DFT results

According to HSE06, InAuSb2 (P-4m2) has a calculated bandgap of 0.00 eV.